amorphous In-Ga-Zn oxide (In:Ga:Zn = 2:1:2), In atom (neighbours O at 2.10, 2.12, 2.15, 2.24 and 2.32 Å; nearest metal Zn at 2.99 Å; 3.68 Å from the defect) at interstitial H (charge 0; as H on metal; nearest metals Zn at 1.7 Å, Zn at 1.8 Å, In at 2.9 Å, In at 3.3 Å and In at 3.5 Å) / LAK on r2SCAN geometries (remark: a learned potential made the glass; the structure isn't a minimum in HSE06; this form is never the stable one in HSE06) / l = 0 component of the spin population in the atom's PAW augmentation sphere: -0.002 electrons / p-orbital spin population in the atom's PAW sphere: -0.002 electrons / spin-up minus spin-down d occupation in the atom's PAW sphere: 0.000 electrons
amorphous indium zinc oxide with an atomic In:Zn ratio of 1:2, O atom (neighbours Zn at 1.97 Å (which has 4 O), Zn at 2.14 Å (4 O), In at 2.25 Å (6 O), In at 2.34 Å (5 O), In at 2.62 Å (6 O); 2.53 Å from the defect) at interstitial H (charge 0; as H on metal; nearest metals Zn at 1.8 Å, Zn at 2.0 Å, In at 2.2 Å, Zn at 3.1 Å and Zn at 3.1 Å) / LAK on r2SCAN geometries (remark: a learned potential made the glass; the structure isn't a minimum in HSE06; this form is never the stable one in HSE06) / l = 0 component of the spin population in the atom's PAW augmentation sphere: 0.002 electrons / p-orbital spin population in the atom's PAW sphere: 0.079 electrons
amorphous InGaZnO_x (In/Ga/Zn molar ratio 1/3/2), In atom (neighbours O at 2.13, 2.16, 2.17 and 2.17 Å; nearest metal Ga at 3.03 Å; 2.0 Å from the defect) with the most spin in its sphere at an O vacancy (charge +1; the missing O was bonded to 2 In and 2 Zn; nearest metals In at 2.0 Å, Zn at 2.1 Å, Zn at 2.3 Å, In at 2.8 Å and Zn at 3.2 Å) / LAK on r2SCAN geometries (remark: a learned potential made the glass; this form is never the stable one in HSE06) / l = 0 component of the spin population in the atom's PAW augmentation sphere: 0.125 electrons / p-orbital spin population in the atom's PAW sphere: 0.075 electrons / spin-up minus spin-down d occupation in the atom's PAW sphere: 0.005 electrons
amorphous InGaZnO_x (In/Ga/Zn molar ratio 3/1/2), In atom (neighbours O at 2.05, 2.08, 2.14, 2.17 and 2.19 Å; nearest metal In at 3.36 Å; 5.17 Å from the defect) at an O vacancy (charge +1; the missing O was bonded to 1 In, 1 Ga and 2 Zn; nearest metals Ga at 1.8 Å, In at 2.0 Å, Zn at 2.6 Å, Zn at 2.8 Å and Zn at 2.9 Å) / r²SCAN (remark: a learned potential made the glass; the structure isn't a minimum in HSE06; this form is never the stable one in HSE06) / l = 0 component of the spin population in the atom's PAW augmentation sphere: 0.002 electrons / p-orbital spin population in the atom's PAW sphere: 0.002 electrons / spin-up minus spin-down d occupation in the atom's PAW sphere: 0.001 electrons
non-crystalline InGaZnO4, Ga atom (neighbours O at 1.84, 1.84 and 1.87 Å; nearest metal Zn at 2.85 Å; 1.67 Å from the defect) with the most spin in its sphere at an O vacancy (charge +1; the missing O was bonded to 1 In, 1 Ga and 1 Zn; nearest metals Ga at 1.7 Å, Zn at 2.1 Å, In at 2.2 Å, Zn at 2.8 Å and Zn at 3.0 Å) / LAK on r2SCAN geometries (remark: a learned potential made the glass; this form is never the stable one in HSE06) / l = 0 component of the spin population in the atom's PAW augmentation sphere: 0.087 electrons / p-orbital spin population in the atom's PAW sphere: 0.104 electrons / spin-up minus spin-down d occupation in the atom's PAW sphere: 0.006 electrons
amorphous InGaZnO_x (In/Ga/Zn molar ratio 1/3/6), H atom (neighbours Ga at 1.58 Å (which has 3 O), Zn at 2.02 Å (3 O), Zn at 2.12 Å (4 O); nearest O at 2.38 and 2.72 Å) at an O vacancy holding one H (charge 0; as H on metal; the missing O was bonded to 1 Ga and 3 Zn; nearest metals Ga at 1.8 Å, Zn at 2.0 Å, Zn at 2.0 Å, Zn at 2.6 Å and In at 3.3 Å) / LAK on r2SCAN geometries (remark: a learned potential made the glass; this form is never the stable one in HSE06) / l = 0 component of the spin population in the atom's PAW augmentation sphere: 0.001 electrons
amorphous Ga2O3, O atom (neighbours Ga at 1.84 Å (which has 3 O), Ga at 1.88 Å (5 O), Ga at 1.98 Å (3 O); 2.39 Å from the defect) at an O vacancy holding one H (charge 0; as H on metal; the missing O was bonded to 3 Ga; nearest metals Ga at 2.2 Å, Ga at 2.4 Å, Ga at 2.6 Å, Ga at 3.1 Å and Ga at 3.3 Å) / r²SCAN (remark: a learned potential made the glass; this form is never the stable one in HSE06) / l = 0 component of the spin population in the atom's PAW augmentation sphere: 0.009 electrons / p-orbital spin population in the atom's PAW sphere: 0.050 electrons
amorphous indium gallium oxide with an atomic In:Ga ratio of 1:5, In atom (neighbours O at 2.09, 2.12, 2.17 and 2.44 Å; nearest metal Ga at 2.96 Å; 4.09 Å from the defect) with the most spin in its sphere at an O vacancy holding one H (charge 0; as H on metal; the missing O was bonded to 3 Ga; nearest metals Ga at 1.8 Å, Ga at 1.9 Å, Ga at 2.2 Å, Ga at 3.3 Å and In at 3.9 Å) / LAK on r2SCAN geometries (remark: a learned potential made the glass; the structure isn't a minimum in HSE06; this form is never the stable one in HSE06) / l = 0 component of the spin population in the atom's PAW augmentation sphere: 0.177 electrons / p-orbital spin population in the atom's PAW sphere: 0.089 electrons / spin-up minus spin-down d occupation in the atom's PAW sphere: 0.004 electrons
amorphous Ga-Zn oxide (Ga:Zn = 1:2), Zn atom (neighbours O at 1.91, 1.98 and 2.11 Å; nearest metal Ga at 3.05 Å; 2.01 Å from the defect) at an O vacancy (charge +1; the missing O was bonded to 1 Ga and 2 Zn; nearest metals Ga at 1.7 Å, Zn at 2.0 Å, Zn at 2.3 Å, Ga at 3.2 Å and Ga at 3.5 Å) / HSE06 on r2SCAN geometries (remark: a learned potential made the glass; this form is never the stable one in HSE06) / l = 0 component of the spin population in the atom's PAW augmentation sphere: 0.029 electrons / p-orbital spin population in the atom's PAW sphere: 0.028 electrons / spin-up minus spin-down d occupation in the atom's PAW sphere: 0.008 electrons
amorphous gallium zinc oxide with an atomic Ga:Zn ratio of 5:1, O atom (neighbours Ga at 1.87 Å (which has 3 O), Ga at 1.88 Å (4 O), Ga at 2.09 Å (5 O); 2.49 Å from the defect) at an O vacancy (charge +1; the missing O was bonded to 3 Ga and 1 Zn; nearest metals Ga at 1.7 Å, Ga at 2.1 Å, Ga at 2.1 Å, Zn at 2.7 Å and Ga at 3.5 Å) / LAK on r2SCAN geometries (remark: a learned potential made the glass; this form is never the stable one in HSE06) / l = 0 component of the spin population in the atom's PAW augmentation sphere: 0.006 electrons / p-orbital spin population in the atom's PAW sphere: 0.053 electrons
amorphous InGaZnO_x (In/Ga/Zn molar ratio 4/1/1), O atom (neighbours Zn at 1.94 Å (which has 4 O), Zn at 1.95 Å (4 O), In at 2.10 Å (5 O), In at 2.38 Å (6 O); 2.38 Å from the defect) at interstitial H (charge 0; as H on metal; nearest metals Zn at 2.0 Å, In at 2.2 Å, Zn at 2.6 Å, In at 2.8 Å and In at 3.1 Å) / r²SCAN (remark: a learned potential made the glass; the structure isn't a minimum in HSE06; this form is never the stable one in HSE06) / l = 0 component of the spin population in the atom's PAW augmentation sphere: 0.002 electrons / p-orbital spin population in the atom's PAW sphere: 0.095 electrons
amorphous indium gallium oxide with an atomic In:Ga ratio of 1:2, Ga atom (neighbours O at 1.83, 1.93, 1.93 and 2.21 Å; H at 1.61 Å; nearest metal Ga at 3.03 Å; 1.61 Å from the defect) at an O vacancy holding one H (charge 0; as H on metal; the missing O was bonded to 1 In and 3 Ga; nearest metals Ga at 2.1 Å, In at 2.1 Å, Ga at 2.3 Å, Ga at 2.4 Å and Ga at 3.3 Å) / LAK on r2SCAN geometries (remark: a learned potential made the glass; this form is never the stable one in HSE06) / l = 0 component of the spin population in the atom's PAW augmentation sphere: 0.039 electrons / p-orbital spin population in the atom's PAW sphere: 0.041 electrons / spin-up minus spin-down d occupation in the atom's PAW sphere: 0.003 electrons
amorphous gallium zinc oxide with an atomic Ga:Zn ratio of 2:1, Ga atom (neighbours O at 1.83, 1.83, 1.87 and 1.87 Å; nearest metal Ga at 2.94 Å; 2.49 Å from the defect) at an O vacancy holding two H (charge +1; as two H on metals; the missing O was bonded to 2 Ga and 2 Zn; nearest metals Ga at 2.2 Å, Zn at 2.4 Å, Ga at 2.4 Å, Zn at 2.6 Å and Ga at 3.6 Å) / HSE06 on r2SCAN geometries (remark: a learned potential made the glass; this form is never the stable one in HSE06) / l = 0 component of the spin population in the atom's PAW augmentation sphere: -0.002 electrons / p-orbital spin population in the atom's PAW sphere: -0.003 electrons / spin-up minus spin-down d occupation in the atom's PAW sphere: 0.000 electrons
amorphous InGaZnO_x (In/Ga/Zn molar ratio 1/2/1), O atom (neighbours Ga at 1.83 Å (which has 3 O), Ga at 1.87 Å (4 O), Zn at 2.02 Å (4 O); 3.07 Å from the defect) at an O vacancy (charge +1; the missing O was bonded to 3 Ga; nearest metals Ga at 1.7 Å, Ga at 1.9 Å, Ga at 2.6 Å, Ga at 3.4 Å and Zn at 3.4 Å) / r²SCAN (remark: a learned potential made the glass; this form is never the stable one in HSE06) / l = 0 component of the spin population in the atom's PAW augmentation sphere: 0.004 electrons / p-orbital spin population in the atom's PAW sphere: 0.072 electrons
amorphous indium zinc oxide with an atomic In:Zn ratio of 1:1, O atom (neighbours In at 2.13 Å (which has 5 O), In at 2.14 Å (6 O), In at 2.18 Å (4 O), Zn at 2.23 Å (4 O); 2.82 Å from the defect) at an O vacancy (charge +1; the missing O was bonded to 3 In and 1 Zn; nearest metals In at 2.1 Å, In at 2.5 Å, Zn at 2.6 Å, In at 2.9 Å and Zn at 3.4 Å) / LAK on r2SCAN geometries (remark: a learned potential made the glass; it may ionize in a larger cell; this form is never the stable one in HSE06) / l = 0 component of the spin population in the atom's PAW augmentation sphere: 0.007 electrons / p-orbital spin population in the atom's PAW sphere: 0.059 electrons
amorphous InGaZnO_x (In/Ga/Zn molar ratio 1/4/1), O atom (neighbours Ga at 1.90 Å (which has 4 O), Ga at 1.91 Å (3 O), Zn at 2.07 Å (3 O), Zn at 2.20 Å (4 O); 2.7 Å from the defect) at an O vacancy holding one H (charge 0; as H on metal; the missing O was bonded to 1 In, 1 Ga and 2 Zn; nearest metals Zn at 1.7 Å, Zn at 1.9 Å, Ga at 2.2 Å, In at 2.4 Å and Ga at 3.5 Å) / LAK on r2SCAN geometries (remark: a learned potential made the glass; this form is never the stable one in HSE06) / l = 0 component of the spin population in the atom's PAW augmentation sphere: 0.009 electrons / p-orbital spin population in the atom's PAW sphere: 0.057 electrons
amorphous InGaZnO_x (In/Ga/Zn molar ratio 10/1/1), In atom (neighbours O at 2.04, 2.11, 2.14, 2.19 and 2.19 Å; nearest metal In at 3.11 Å; 2.82 Å from the defect) at interstitial H (charge 0; as H on metal; nearest metals Zn at 1.7 Å, In at 2.2 Å, In at 2.8 Å, In at 3.0 Å and Ga at 3.2 Å) / LAK on r2SCAN geometries (remark: a learned potential made the glass; the structure isn't a minimum in HSE06; this form is never the stable one in HSE06) / l = 0 component of the spin population in the atom's PAW augmentation sphere: -0.002 electrons / p-orbital spin population in the atom's PAW sphere: -0.003 electrons / spin-up minus spin-down d occupation in the atom's PAW sphere: 0.000 electrons
amorphous InGaZnO_x (In/Ga/Zn molar ratio 1/1/2), Zn atom (neighbours O at 1.94, 1.95 and 1.99 Å; nearest metal Ga at 2.94 Å; 1.75 Å from the defect) with the most spin in its sphere at an O vacancy (charge +1; the missing O was bonded to 1 In and 2 Zn; nearest metals Zn at 1.7 Å, Zn at 2.2 Å, In at 2.2 Å, Zn at 2.8 Å and In at 3.2 Å) / LAK on r2SCAN geometries (remark: a learned potential made the glass; it may ionize in a larger cell; this form is never the stable one in HSE06) / l = 0 component of the spin population in the atom's PAW augmentation sphere: 0.068 electrons / p-orbital spin population in the atom's PAW sphere: 0.051 electrons / spin-up minus spin-down d occupation in the atom's PAW sphere: 0.000 electrons
amorphous InGaZnO_x (In/Ga/Zn molar ratio 2/1/1), In atom (neighbours O at 2.12, 2.16, 2.20 and 2.27 Å; nearest metal Ga at 3.18 Å; 2.02 Å from the defect) with the most spin in its sphere at an O vacancy (charge +1; the missing O was bonded to 2 In and 1 Ga; nearest metals In at 2.0 Å, In at 2.1 Å, Ga at 2.8 Å, Zn at 3.7 Å and Ga at 3.8 Å) / HSE06 on r2SCAN geometries (remark: a learned potential made the glass; this form is never the stable one in HSE06) / l = 0 component of the spin population in the atom's PAW augmentation sphere: 0.152 electrons / p-orbital spin population in the atom's PAW sphere: 0.088 electrons / spin-up minus spin-down d occupation in the atom's PAW sphere: 0.003 electrons
amorphous gallium zinc oxide with an atomic Ga:Zn ratio of 1:1, O atom (neighbours Ga at 1.81 Å (which has 3 O), Zn at 1.88 Å (4 O), Zn at 1.93 Å (5 O); 2.7 Å from the defect) at an O vacancy holding one H (charge 0; as H on metal; the missing O was bonded to 2 Ga and 1 Zn; nearest metals Zn at 1.8 Å, Ga at 1.9 Å, Zn at 2.5 Å, Ga at 2.8 Å and Ga at 3.3 Å) / r²SCAN (remark: a learned potential made the glass; this form is never the stable one in HSE06) / l = 0 component of the spin population in the atom's PAW augmentation sphere: 0.005 electrons / p-orbital spin population in the atom's PAW sphere: 0.053 electrons
amorphous indium gallium oxide with an atomic In:Ga ratio of 1:1, In atom (neighbours O at 2.08, 2.10, 2.20, 2.21, 2.24 and 2.35 Å; nearest metal In at 3.15 Å; 4.95 Å from the defect) at an O vacancy (charge +1; the missing O was bonded to 3 Ga; nearest metals Ga at 1.9 Å, Ga at 2.2 Å, Ga at 2.2 Å, Ga at 3.3 Å and In at 3.3 Å) / HSE06 on r2SCAN geometries (remark: a learned potential made the glass; it may ionize in a larger cell; this form is never the stable one in HSE06) / l = 0 component of the spin population in the atom's PAW augmentation sphere: 0.005 electrons / p-orbital spin population in the atom's PAW sphere: 0.003 electrons / spin-up minus spin-down d occupation in the atom's PAW sphere: 0.001 electrons
amorphous In-Zn oxide (In:Zn = 2:1), O atom (neighbours In at 2.10 Å (which has 6 O), In at 2.10 Å (6 O), Zn at 2.14 Å (5 O), In at 2.18 Å (4 O); 2.84 Å from the defect) at an O vacancy holding one H (charge 0; as H on metal; the missing O was bonded to 2 In and 1 Zn; nearest metals In at 2.0 Å, In at 2.0 Å, Zn at 3.0 Å, Zn at 3.3 Å and In at 3.7 Å) / HSE06 on r2SCAN geometries (remark: a learned potential made the glass; it may ionize in a larger cell; this form is never the stable one in HSE06) / l = 0 component of the spin population in the atom's PAW augmentation sphere: 0.009 electrons / p-orbital spin population in the atom's PAW sphere: 0.066 electrons
amorphous In-Ga oxide (In:Ga = 2:1), In atom (neighbours O at 2.06, 2.09, 2.13, 2.15 and 2.18 Å; nearest metal Ga at 2.88 Å; 4.7 Å from the defect) at an O vacancy holding one H (charge 0; as H on metal; the missing O was bonded to 2 In and 1 Ga; nearest metals In at 1.9 Å, In at 2.0 Å, Ga at 2.7 Å, In at 3.4 Å and In at 3.6 Å) / HSE06 on r2SCAN geometries (remark: a learned potential made the glass; it may ionize in a larger cell; this form is never the stable one in HSE06) / l = 0 component of the spin population in the atom's PAW augmentation sphere: 0.005 electrons / p-orbital spin population in the atom's PAW sphere: 0.000 electrons / spin-up minus spin-down d occupation in the atom's PAW sphere: 0.001 electrons
amorphous gallium zinc oxide with an atomic Ga:Zn ratio of 1:5, Ga atom (neighbours O at 1.80, 1.83, 1.84 and 1.89 Å; nearest metal Zn at 2.69 Å; 7.51 Å from the defect) at an O vacancy holding one H (charge 0; as H on metal; the missing O was bonded to 1 Ga and 3 Zn; nearest metals Ga at 1.7 Å, Zn at 2.2 Å, Zn at 2.3 Å, Zn at 2.7 Å and Zn at 3.3 Å) / r²SCAN (remark: a learned potential made the glass; it may ionize in a larger cell; this form is never the stable one in HSE06) / l = 0 component of the spin population in the atom's PAW augmentation sphere: 0.003 electrons / p-orbital spin population in the atom's PAW sphere: 0.003 electrons / spin-up minus spin-down d occupation in the atom's PAW sphere: 0.000 electrons